First-principles data

Task: estimate the PW6B95-D3(BJ)//ωB97X-D3(BJ) result for the gas-phase ligand exchange Rh(Me-amd)(CO)2 + AlCl3 → RhCl(CO)2 + Al(Me-amd)Cl2 (Me-amd: N,N'-dimethylacetamidinate) (remark: not checked against measurements).
Answer: transition-state enthalpy at 298 K (relative to the separated reactants, singlet path, step 2 of 2) -117.5 kJ/mol

Q: What does HSE06 ΔSCF on r2SCAN+rVV10 geometries give for a Xe atom (no bond to the surface) of reacted XeF2 (split into Xe (with no bond to the surface) and 2 × F (on La)) on hydroxylated h-La2O3(0001) with 10.0 OH nm⁻² (adsorption density 0.83 nm⁻²) (remark: its lab check passed, but had no case like this; one of several forms of this termination; the surface is metastable, as it has a lower form; other products may be lower; a little less sure, as it converged slowly)?
A: The core-level Xe 3d5/2 binding energy (from the vacuum level of the adsorbate-free surface, calibrated to one measured line) is 674.64 eV.

Q: What does DFT-r2SCAN give for interstitial Ga in zinc-blende GaP (F-43m) (net spin 1 μB at charge +2 and 0 μB at charge +1, in a metastable form at charge +1) (remark: such energies were too low in their lab check)?
A: The vertical emission energy if radiative (electron capture at charge +2) is 1.42 eV, the vertical photoionization energy (electron release from charge +1) is 1.61 eV, the vertical emission energy if radiative (hole capture at charge +1) is 0.23 eV and the vertical photoionization energy (hole release from charge +2) is 0.43 eV.

Q: What does DD-RSH-CAM give for Pb replacing Zn in cubic zinc telluride (ZnTe) (F-43m)?
A: The distance from the Pb atom to its nearest neighbour, Te (charge +2) is 2.82 Å, the displacement of the Pb atom from the lattice site (charge +2) is 0.12 Å, the distance from the Pb atom to its nearest neighbour, Te (charge +1) is 2.92 Å, the displacement of the Pb atom from the lattice site (charge +1) is 0.09 Å, the distance from the Pb atom to its nearest neighbour, Te (charge 0) is 2.96 Å and the displacement of the Pb atom from the lattice site (charge 0) is 0.39 Å.

Q: What does rev-vdW-DF2 give for an ordered monolayer of the sulfonic acid C10H5F17O3S (R-SO3H → RSO3* + ½ H2, R = 1H,1H,2H,2H-perfluorodecyl) on unmodified gold (111) (surface density 2.75 molecules per nm², 1 in each cell) (remark: this kind of calculation missed its lab check; without the herringbone reconstruction)?
A: The monolayer thickness (from the uncoated surface's top atom to the molecules', not counting H) is 13.1 Å.

Task: estimate the rev-vdW-DF2 result for the band of the symmetric C-H stretch of CH3 bonded to C (2 modes per cell) at the reacting site after the step Ru(dmbd)(CO)3 → Ru(dmbd)(CO)2* + CO (dmbd = 2,3-dimethylbutadiene) on hydroxylated α-Al2O3(0001) surface with 15.3 bridging OH groups per nm² (lateral cell size 1.4 nm²) (remark: such values missed their lab check in r2SCAN+rVV10; the product may have lower forms).
Answer: harmonic wavenumber (intensity-weighted mean) 2934 cm-1

Q: What does transition-state theory with Eckart tunneling on r2SCAN-D4//ωB97X-D3(BJ) give for the gas-phase ligand exchange SiF(CH3)3 + Al(CH3)3 → Si(CH3)4 + Al(CH3)2F (remark: not checked against measurements)?
A: The log10 of the rate constant in cm³ molecule⁻¹ s⁻¹ (100 °C, high-pressure limit) is -24.3, the log10 of the rate constant in cm³ molecule⁻¹ s⁻¹ (200 °C, high-pressure limit) is -22.3, the log10 of the rate constant in cm³ molecule⁻¹ s⁻¹ (300 °C, high-pressure limit) is -21.0 and the log10 of the rate constant in cm³ molecule⁻¹ s⁻¹ (400 °C, high-pressure limit) is -20.1.

Task: estimate the DFT-r2SCAN result for an O atom (bonded to 3 In and 1 Zn; 2.80 Å from the defect) at an O vacancy holding one H (charge +1; as H on metal; the missing O was bonded to 2 In and 2 Zn; nearest metals Zn at 1.8 Å, Zn at 2.0 Å, In at 2.1 Å, In at 3.0 Å and In at 3.7 Å) in amorphous In-Zn-O with In:Zn = 2:1 (remark: not checked against measurements; a learned potential made the glass; includes a lasting rearrangement of the glass; without the cell's charged background, about 0.2 eV higher per unit of positive charge; with the core hole its sign may differ).
Answer: initial-state O 1s binding-energy shift (relative to its element's mean in the defect-free film) 0.04 eV and initial-state O 1s binding-energy shift (relative to the same atom without the defect) 0.03 eV